Relaxed structures from a DFT study of N on C's site at the C core of the 90° Shockley partial in SiC (F-43m)

They can include metastable forms and reference structures, such as a clean host or a free molecule. Learned potentials proposed many of the starting structures, and made any amorphous part.

The defect in the dipole's cell (C287NSi288, net moment 0.9 μB), relaxed in r2SCAN:
576
Lattice="15.0888 -15.1411 0.0158 16.9147 15.1411 -0.0209 0 0 12.3218" pbc="T T T"
Si 17.458 -12.284 0.012
C 12.051 -10.419 0.012
Si 13.835 -9.778 0.01
C 8.442 -7.882 0.018
C 13.822 -7.885 0.007
Si 15.606 -7.253 0.006
C 15.645 -5.365 0.005
C 20.928 -5.38 0.005
Si 22.695 -4.791 0.014
Si 6.602 -4.695 0.011
Si 17.429 -4.733 0.002
C 22.768 -2.904 0.037
C 27.83 -2.925 0.013
C 6.525 -2.803 0.006
C 17.54 -2.845 0
Si 2.874 -2.195 0.012
Si 14.035 -2.198 0.001
C 2.613 -0.308 0.033
C 14.296 -0.314 0.002
Si 0.81 0.322 0.005
Si 6.051 0.361 0.017
C 27.263 2.147 0.013
C 16.281 2.212 -0.003
Si 18.08 2.843 -0.006
Si 29.042 2.828 -0.003
Si 12.827 2.896 -0.001
C 18.155 4.735 0
C 23.549 4.682 0.03
C 12.868 4.765 0.004
Si 25.35 5.333 0.006
Si 14.632 5.374 0.001
Si 19.95 5.356 0.004
C 9.34 7.244 -0.005
C 14.637 7.254 0.004
C 19.967 7.255 0.002
Si 11.104 7.845 0.018
Si 16.403 7.885 -0.001
Si 21.757 7.889 0.007
C 11.08 9.724 0.047
C 16.363 9.774 -0.005
C 21.731 9.791 -0.004
Si 12.836 10.345 0.003
Si 18.129 10.408 -0.007
C 18.027 12.298 -0.014
Si 14.47 12.906 -0.014
Si 10.917 0.497 0.137
Si 23.537 2.759 0.066
Si 24.516 -2.321 0.156
C 25.05 -0.538 0.629
Si 8.816 0.503 1.165
C 26.579 -0.522 1.328
C 9.41 -2.733 1.449
C 13.051 -12.938 1.549
C 14.737 -10.407 1.549
C 20.032 -10.364 1.53
Si 16.505 -9.77 1.548
C 11.129 -7.888 1.547
C 16.491 -7.885 1.545
C 21.779 -7.875 1.536
Si 12.929 -7.253 1.548
Si 23.549 -7.294 1.548
Si 18.259 -7.249 1.543
C 12.966 -5.354 1.547
C 18.293 -5.368 1.542
C 7.55 -5.297 1.548
Si 20.063 -4.751 1.544
Si 9.369 -4.661 1.509
Si 14.772 -4.729 1.545
C 20.152 -2.868 1.538
C 14.881 -2.838 1.547
Si 21.914 -2.262 1.55
Si 11.34 -2.152 1.526
Si 16.695 -2.203 1.539
C 22.17 -0.378 1.488
C 16.939 -0.318 1.525
Si 18.758 0.313 1.497
Si 30.173 0.313 1.513
C 3.26 2.23 1.534
C 13.65 2.22 1.54
C 18.962 2.201 1.528
C 8.449 2.319 1.465
Si 15.428 2.848 1.54
Si 20.791 2.808 1.533
Si 4.983 2.905 1.516
Si 10.202 2.944 1.524
C 15.497 4.737 1.541
C 20.848 4.711 1.543
C 26.243 4.665 1.541
C 10.22 4.797 1.537
Si 6.698 5.404 1.507
Si 11.991 5.377 1.543
Si 17.277 5.367 1.54
C 17.292 7.26 1.54
C 22.668 7.253 1.55
Si 13.752 7.867 1.546
Si 19.073 7.891 1.54
C 13.715 9.747 1.547
C 19.041 9.788 1.536
Si 15.467 10.392 1.536
Si 20.822 10.431 1.536
C 15.366 12.278 1.524
Si 17.109 12.93 1.524
C 16.883 14.82 1.52
Si 14.815 -12.294 1.551
Si 11.13 -9.802 1.553
Si 7.545 -7.23 1.559
C 23.552 -5.427 1.556
Si 25.295 -4.86 1.612
C 3.823 -2.813 1.556
Si 26.979 -2.331 1.55
Si 5.611 -2.144 1.569
C 5.335 -0.257 1.613
C 11.759 -0.299 1.589
Si 3.481 0.344 1.564
Si 13.504 0.327 1.559
Si 26.266 2.731 1.555
Si 22.653 5.331 1.568
C 11.989 7.246 1.554
N 25.28 -3.013 1.685
C 24.383 2.103 1.656
Si 23.91 0.242 1.867
C 9.094 -0.276 2.893
Si 8.603 -2.105 3.022
C 29.272 -0.339 3.012
Si 21.333 0.274 3.017
Si 27.404 0.27 2.977
Si 7.579 2.946 3.014
C 7.58 4.804 3.041
C 15.714 -12.927 3.09
Si 17.465 -12.285 3.093
C 12.049 -10.423 3.09
C 17.395 -10.402 3.087
Si 13.834 -9.781 3.088
Si 19.149 -9.759 3.081
C 8.442 -7.884 3.097
C 13.823 -7.888 3.086
C 19.132 -7.886 3.082
Si 15.606 -7.255 3.085
Si 20.894 -7.273 3.08
Si 10.237 -7.23 3.085
C 15.646 -5.367 3.084
C 20.907 -5.413 3.082
C 10.258 -5.304 3.071
Si 22.667 -4.849 3.094
Si 12.082 -4.704 3.087
Si 17.43 -4.733 3.082
Si 6.654 -4.637 3.094
C 22.697 -3.019 3.072
C 27.826 -2.908 3.092
C 12.166 -2.806 3.096
C 17.537 -2.848 3.079
C 6.645 -2.669 3.092
Si 2.867 -2.198 3.089
Si 14.027 -2.192 3.09
Si 19.321 -2.22 3.075
C 2.621 -0.307 3.088
C 14.301 -0.309 3.111
C 19.548 -0.334 3.055
Si 0.822 0.324 3.071
Si 10.869 0.346 3.091
Si 16.106 0.322 3.085
C 11.016 2.239 3.059
C 16.288 2.212 3.077
C 21.659 2.158 3.096
C 27.241 2.161 3.066
C 5.822 2.352 3.068
Si 18.087 2.841 3.073
Si 29.033 2.822 3.062
Si 12.793 2.853 3.075
C 12.848 4.737 3.082
C 18.161 4.736 3.078
C 23.547 4.681 3.129
Si 25.351 5.33 3.088
Si 9.343 5.398 3.072
Si 14.622 5.36 3.081
Si 19.957 5.359 3.083
C 14.63 7.244 3.084
C 9.338 7.257 3.08
C 19.978 7.265 3.08
Si 11.105 7.847 3.096
Si 16.399 7.88 3.08
Si 21.772 7.905 3.085
C 11.085 9.72 3.116
C 16.36 9.77 3.076
C 21.762 9.83 3.076
Si 12.834 10.352 3.091
Si 18.126 10.406 3.074
C 18.022 12.296 3.065
Si 14.461 12.916 3.052
Si 6.014 0.501 3.215
Si 23.528 2.761 3.186
Si 24.34 -2.33 3.295
C 23.854 -0.504 3.725
Si 8.108 0.509 4.25
C 22.31 -0.502 4.397
C 8.438 2.321 4.549
C 13.036 -12.94 4.624
Si 14.808 -12.299 4.629
C 14.733 -10.411 4.629
C 20.029 -10.363 4.63
Si 11.149 -9.779 4.631
Si 16.503 -9.773 4.627
C 11.139 -7.874 4.624
C 16.488 -7.888 4.626
C 21.777 -7.879 4.62
Si 18.257 -7.253 4.622
Si 23.544 -7.286 4.638
Si 7.544 -7.231 4.638
Si 12.935 -7.247 4.625
C 12.972 -5.353 4.622
C 18.288 -5.375 4.622
C 23.543 -5.427 4.643
C 7.55 -5.301 4.633
Si 20.058 -4.766 4.622
Si 9.366 -4.664 4.623
Si 14.775 -4.729 4.624
C 20.143 -2.893 4.614
C 3.805 -2.831 4.624
C 14.888 -2.842 4.623
C 9.403 -2.735 4.62
Si 21.907 -2.325 4.61
Si 26.964 -2.265 4.637
Si 16.698 -2.204 4.62
Si 5.576 -2.145 4.629
C 26.735 -0.38 4.555
C 16.942 -0.319 4.621
Si 3.418 0.335 4.647
Si 13.44 0.338 4.646
Si 18.741 0.317 4.603
Si 30.153 0.311 4.574
C 3.253 2.229 4.623
C 13.639 2.222 4.62
C 18.951 2.206 4.616
Si 15.426 2.845 4.617
Si 20.773 2.822 4.621
Si 26.337 2.811 4.641
Si 4.978 2.909 4.62
Si 10.196 2.9 4.597
C 15.495 4.735 4.62
C 20.841 4.721 4.627
C 26.278 4.711 4.623
C 10.215 4.769 4.607
Si 22.647 5.342 4.649
Si 6.697 5.399 4.593
Si 11.984 5.37 4.623
Si 17.277 5.364 4.619
C 11.984 7.244 4.633
C 17.29 7.256 4.619
C 22.665 7.259 4.631
Si 13.749 7.864 4.625
Si 19.071 7.886 4.62
C 13.714 9.742 4.625
C 19.036 9.781 4.614
Si 15.463 10.394 4.614
Si 20.816 10.422 4.614
C 15.359 12.285 4.598
Si 17.107 12.932 4.6
C 16.885 14.823 4.584
Si 25.296 -4.831 4.684
C 25.284 -2.974 4.718
Si 11.298 -2.154 4.651
C 5.162 -0.282 4.682
C 11.578 -0.269 4.694
C 24.555 2.142 4.742
Si 24.992 0.269 4.959
C 7.825 -0.283 5.961
Si 8.322 -2.138 6.094
C 19.639 -0.338 6.1
C 29.359 -0.34 6.129
Si 21.51 0.263 6.052
Si 27.569 0.268 6.089
C 21.691 2.159 6.137
C 5.873 2.256 6.145
Si 7.588 2.932 6.102
C 7.578 4.79 6.127
Si 9.344 5.385 6.147
C 18.025 12.299 6.145
Si 14.47 12.909 6.144
C 15.707 -12.928 6.172
Si 17.457 -12.285 6.173
C 12.053 -10.415 6.172
C 17.393 -10.398 6.168
Si 13.836 -9.777 6.171
Si 19.146 -9.743 6.163
C 8.443 -7.881 6.179
C 13.823 -7.884 6.168
C 19.136 -7.87 6.163
Si 15.607 -7.253 6.167
Si 20.903 -7.255 6.161
Si 10.241 -7.239 6.165
C 15.645 -5.365 6.165
C 20.927 -5.381 6.165
C 10.272 -5.329 6.151
Si 22.695 -4.788 6.184
Si 6.602 -4.695 6.172
Si 12.092 -4.715 6.162
Si 17.431 -4.733 6.163
C 22.756 -2.9 6.181
C 27.843 -2.917 6.166
C 6.524 -2.803 6.167
C 12.197 -2.825 6.161
C 17.543 -2.845 6.159
Si 2.873 -2.196 6.172
Si 14.036 -2.198 6.163
Si 19.338 -2.219 6.15
C 2.612 -0.309 6.193
C 14.297 -0.314 6.163
Si 0.809 0.322 6.166
Si 16.095 0.323 6.151
Si 6.051 0.361 6.178
C 16.281 2.212 6.158
C 27.266 2.158 6.169
C 11.072 2.346 6.152
Si 18.081 2.842 6.155
Si 23.54 2.76 6.228
Si 29.043 2.833 6.157
Si 12.826 2.897 6.159
C 18.156 4.735 6.161
C 23.55 4.683 6.191
C 12.867 4.767 6.163
Si 25.351 5.334 6.168
Si 14.631 5.375 6.162
Si 19.951 5.355 6.166
C 9.339 7.242 6.156
C 14.635 7.256 6.165
C 19.967 7.254 6.163
Si 11.102 7.85 6.178
Si 16.402 7.886 6.16
Si 21.757 7.888 6.168
C 11.08 9.717 6.203
C 16.361 9.775 6.155
C 21.731 9.79 6.158
Si 12.827 10.353 6.165
Si 18.128 10.409 6.153
Si 24.519 -2.317 6.332
Si 10.916 0.497 6.298
C 25.057 -0.499 6.767
Si 8.816 0.503 7.326
C 26.59 -0.494 7.48
C 9.41 -2.733 7.61
C 8.449 2.318 7.626
C 13.05 -12.936 7.71
Si 14.813 -12.294 7.712
C 14.737 -10.407 7.71
C 20.029 -10.367 7.691
Si 11.131 -9.802 7.714
Si 16.505 -9.77 7.709
C 11.13 -7.887 7.708
C 16.49 -7.885 7.706
C 21.774 -7.882 7.698
Si 12.93 -7.252 7.709
Si 23.543 -7.296 7.71
Si 7.545 -7.23 7.721
Si 18.259 -7.25 7.704
C 12.967 -5.354 7.708
C 18.291 -5.369 7.703
C 23.541 -5.446 7.718
C 7.55 -5.298 7.709
Si 20.062 -4.752 7.705
Si 9.369 -4.661 7.67
Si 14.772 -4.729 7.706
C 20.152 -2.869 7.699
C 3.821 -2.813 7.716
C 14.883 -2.838 7.708
Si 21.921 -2.27 7.713
Si 26.965 -2.328 7.715
Si 11.341 -2.152 7.686
Si 16.698 -2.204 7.699
Si 5.61 -2.145 7.729
C 22.174 -0.382 7.651
C 16.94 -0.318 7.686
Si 3.48 0.343 7.725
Si 13.504 0.328 7.719
Si 18.761 0.312 7.658
Si 30.173 0.313 7.675
C 3.259 2.228 7.695
C 13.649 2.222 7.701
C 18.963 2.2 7.689
Si 26.267 2.731 7.717
Si 15.428 2.849 7.7
Si 20.793 2.806 7.694
Si 4.982 2.903 7.677
Si 10.202 2.944 7.685
C 15.497 4.738 7.702
C 20.848 4.71 7.704
C 26.243 4.666 7.702
C 10.22 4.795 7.698
Si 22.654 5.33 7.73
Si 6.695 5.4 7.668
Si 11.99 5.379 7.704
Si 17.277 5.367 7.701
C 11.988 7.245 7.715
C 17.291 7.26 7.701
C 22.668 7.253 7.711
Si 13.748 7.87 7.706
Si 19.072 7.891 7.701
C 13.712 9.75 7.707
C 19.039 9.788 7.696
Si 15.463 10.394 7.696
Si 20.821 10.431 7.696
C 15.367 12.28 7.685
Si 17.108 12.931 7.685
C 16.884 14.821 7.681
Si 25.288 -4.84 7.783
C 5.334 -0.257 7.774
C 11.759 -0.298 7.75
C 24.383 2.107 7.82
C 25.264 -2.996 7.873
Si 23.917 0.236 8.028
C 9.094 -0.277 9.054
Si 27.4 0.267 9.129
C 17.394 -10.403 9.248
Si 13.833 -9.781 9.249
Si 19.148 -9.761 9.242
C 13.822 -7.889 9.248
C 19.13 -7.888 9.243
Si 15.606 -7.255 9.246
Si 20.891 -7.275 9.24
Si 10.237 -7.23 9.246
C 15.646 -5.367 9.245
C 20.902 -5.417 9.245
C 10.258 -5.304 9.232
Si 22.664 -4.848 9.249
Si 12.082 -4.704 9.247
Si 17.43 -4.733 9.243
C 17.539 -2.848 9.241
Si 19.325 -2.222 9.238
Si 8.603 -2.105 9.182
C 2.621 -0.307 9.249
C 19.549 -0.335 9.217
C 29.274 -0.337 9.175
Si 0.821 0.323 9.233
Si 16.106 0.322 9.245
Si 21.336 0.27 9.18
C 11.016 2.239 9.22
C 16.288 2.212 9.238
C 27.24 2.161 9.23
C 5.822 2.351 9.229
Si 18.087 2.841 9.233
Si 29.031 2.821 9.224
Si 7.578 2.945 9.175
Si 12.792 2.853 9.236
C 12.847 4.737 9.243
C 18.161 4.736 9.238
C 7.579 4.801 9.202
Si 25.351 5.329 9.249
Si 9.342 5.396 9.233
Si 14.621 5.361 9.242
Si 19.957 5.359 9.243
C 14.629 7.245 9.244
C 9.337 7.252 9.241
C 19.977 7.265 9.241
Si 16.398 7.881 9.241
Si 21.772 7.905 9.246
C 16.358 9.77 9.237
C 21.762 9.829 9.237
Si 18.125 10.406 9.235
C 18.021 12.296 9.227
Si 14.464 12.917 9.217
C 15.713 -12.927 9.251
Si 17.464 -12.286 9.254
C 12.049 -10.424 9.251
C 8.442 -7.885 9.258
Si 6.654 -4.637 9.255
C 22.677 -3.022 9.251
C 27.846 -2.905 9.263
C 12.166 -2.806 9.256
C 6.645 -2.669 9.253
Si 2.866 -2.198 9.251
Si 14.027 -2.192 9.25
C 14.301 -0.309 9.271
Si 10.869 0.346 9.252
C 21.659 2.156 9.258
Si 23.527 2.758 9.347
C 23.547 4.68 9.291
Si 11.106 7.844 9.26
C 11.09 9.699 9.288
Si 12.827 10.355 9.253
Si 24.353 -2.348 9.427
Si 6.014 0.5 9.376
C 23.846 -0.52 9.893
Si 8.108 0.509 10.411
C 22.306 -0.503 10.566
C 26.729 -0.385 10.717
Si 30.151 0.309 10.734
C 8.438 2.321 10.71
C 16.884 14.823 10.747
C 13.035 -12.941 10.787
Si 14.807 -12.3 10.79
C 14.733 -10.411 10.791
C 20.028 -10.364 10.791
Si 11.148 -9.781 10.792
Si 16.502 -9.773 10.788
C 11.139 -7.876 10.785
C 16.487 -7.888 10.787
C 21.776 -7.88 10.781
Si 18.256 -7.254 10.783
Si 23.543 -7.288 10.795
Si 7.544 -7.231 10.799
Si 12.934 -7.248 10.786
C 12.971 -5.354 10.783
C 18.287 -5.376 10.785
C 23.543 -5.43 10.803
C 7.55 -5.301 10.794
Si 20.057 -4.766 10.782
Si 25.296 -4.834 10.836
Si 9.366 -4.664 10.784
Si 14.775 -4.729 10.785
C 20.142 -2.892 10.785
C 3.805 -2.831 10.785
C 14.887 -2.843 10.784
C 9.403 -2.735 10.78
Si 21.907 -2.326 10.771
Si 26.96 -2.272 10.788
Si 11.298 -2.155 10.812
Si 16.698 -2.204 10.78
Si 5.576 -2.146 10.79
C 5.162 -0.282 10.843
C 16.942 -0.319 10.781
Si 3.418 0.335 10.808
Si 13.44 0.338 10.807
Si 18.74 0.316 10.763
C 3.252 2.228 10.784
C 13.638 2.222 10.78
C 18.951 2.206 10.777
Si 15.426 2.845 10.777
Si 20.772 2.822 10.781
Si 26.336 2.806 10.803
Si 4.978 2.909 10.781
Si 10.196 2.899 10.758
C 15.495 4.735 10.781
C 20.841 4.722 10.788
C 26.278 4.707 10.786
C 10.216 4.768 10.769
Si 22.646 5.342 10.81
Si 6.697 5.399 10.753
Si 11.984 5.368 10.786
Si 17.277 5.364 10.779
C 11.986 7.239 10.798
C 17.29 7.256 10.78
C 22.665 7.259 10.792
Si 13.75 7.863 10.786
Si 19.071 7.886 10.78
C 13.715 9.74 10.787
C 19.036 9.781 10.774
Si 15.464 10.394 10.776
Si 20.816 10.422 10.775
C 15.362 12.284 10.766
Si 17.108 12.931 10.765
C 25.28 -2.98 10.911
C 11.578 -0.269 10.854
C 24.555 2.134 10.909
Si 24.983 0.257 11.112
C 7.825 -0.283 12.122
Si 21.505 0.265 12.208
Si 27.564 0.257 12.249
C 15.707 -12.928 12.333
C 17.394 -10.398 12.33
Si 19.147 -9.742 12.323
C 19.137 -7.869 12.324
Si 20.904 -7.255 12.32
Si 10.241 -7.24 12.326
C 10.272 -5.329 12.312
Si 12.092 -4.715 12.323
C 12.197 -2.825 12.322
Si 19.332 -2.217 12.313
Si 8.322 -2.138 12.255
C 19.636 -0.337 12.263
C 29.354 -0.344 12.291
Si 16.095 0.323 12.312
C 21.689 2.16 12.299
C 5.874 2.257 12.306
C 11.072 2.345 12.314
Si 7.588 2.933 12.263
C 7.579 4.791 12.288
Si 9.344 5.384 12.307
